Computed values

r2SCAN meta-GGA gives K$_{3}$ReClF$_{6}$ (space group P4/mbm) a slope of E$_{g}$ versus pressure of -15.4 meV/GPa, a calculated bandgap volume deformation potential α$_{V}$ of 0.37 eV, a calculated volume deformation potential of the minimum direct band gap of -3.88 eV, a log-log slope of magnetic moment versus volume of 0.01 and a bulk modulus −V(∂P/∂V) of 24.3 GPa.
r2SCAN+rVV10 gives Cs$_{3}$K$_{2}$AgBi$_{2}$ (space group R$\bar{3}$m) an E_above_hull of 0.0 meV/atom, a cohesive energy of 2.06 eV/atom, a ρ$_{calc}$ of 4.93 g/cc and a formation energy per atom including spin-orbit coupling of -0.493 eV/atom.
r2SCAN meta-GGA gives MgPd$_{4}$Cu (space group C2/m) a C$_{46}$ of 9.5 GPa.
r2SCAN meta-GGA predicts that Ba$_{2}$Mg$_{3}$Pd$_{2}$ (space group C2/m) has a density of states at the Fermi level of 0.51 per eV per atom.
r2SCAN shifted to the HSE06 gap predicts that KMo$_{2}$S$_{4}$ (space group P2) has a n$_{c}$(589 nm) of 2.67, a refractive index at 589 nm for light polarized along a of 3.13 and a refractive index along the b axis at 589 nm of 3.38.
r2SCAN+U predicts that Na3UCl7 (space group P1) has an E_above_hull of 33 meV/atom and a ρ$_{calc}$ of 3.11 g/cc.
r2SCAN+U predicts that Ba2CoF6 (space group P-1) has a C$_{44}$ of 32.7 GPa, a C$_{55}$ of 33.1 GPa, a C$_{66}$ of 42.5 GPa, a C$_{14}$ of 0.2 GPa, a C$_{15}$ of 0.5 GPa and a C$_{16}$ of -0.2 GPa.
r2SCAN meta-GGA predicts that Cs2KMn(CN)6 (space group P21/c) has an average Bader volume per Cs atom of 40.2 Å3, an average Bader volume per K atom of 21.0 Å3, an average Bader volume per Mn atom of 8.0 Å3, an average Bader volume per C atom of 11.9 Å3 and an average Bader volume per N atom of 24.6 Å3.
r2SCAN meta-GGA predicts that Ag$_{2}$GaBS$_{4}$ (space group I$\bar{4}$) has a bulk modulus divided by modulus of rigidity of 3.74, a speed of longitudinal sound waves of 4.83 km/s, a v$_{t}$ of 2.14 km/s, a mean sound speed of 2.42 km/s, a Θ$_{D}$ of 271 K and a glass limit of κ$_{lat}$ of 0.72 W/m-K.
r2SCAN meta-GGA gives ScFeSi2 (space group Cmce) a scandium 3d density of states at the Fermi energy per eV per scandium atom of 0.44, an iron 3d density of states at the Fermi energy per eV per iron atom of 0.69 and a silicon 3p density of states at the Fermi energy per eV per silicon atom of 0.17.
r2SCAN+rVV10 predicts that C$_{2}$H$_{5}$N$_{4}$O$_{3}$PZn (space group C2/c) has a density of states effective mass for electrons of 7.4 m₀, an effective density of states in the conduction band at 300 K of 5.1e+20 per cm³, a spacing of the two lowest CBs of 0.00 eV, an effective mass of a hole (m*$_{h}$) of 4.9 m₀, a density of states effective mass of holes of 5.9 m₀ and a N$_{v}$ at 300 K of 3.6e+20 per cm³.
r2SCAN meta-GGA gives B2 MgAu an imaginary dielectric function ε$_{2}$ (interband only) at 3 eV of 2.4 and an imaginary dielectric function ε$_{2}$ (interband only) at 5 eV of 2.4.
r2SCAN meta-GGA predicts that Mo2Mn4Ga3C3 (space group C2/c) has a magnetization of 0.91 T and a P(E$_{F}$) of -12 %.
r2SCAN+rVV10 gives Cs$_{2}$TlI$_{4}$ (space group I4/mmm) an E$_{form}$ of -1.2 eV/atom.
r2SCAN meta-GGA gives MgZn$_{6}$Ga$_{6}$ (space group Immm) an average net Bader charge per Mg atom of 1.54 e, an average net Bader charge per Zn atom of -0.02 e and an average net Bader charge per Ga atom of -0.24 e.
r2SCAN meta-GGA predicts that V$_{3}$Rh (space group Immm) has a reflectance at a wavelength of 450 nm of 56 %, a reflectance at a wavelength of 550 nm of 61 %, a reflectance at a wavelength of 633 nm of 67 % and a reflectance at a wavelength of 650 nm of 67 %.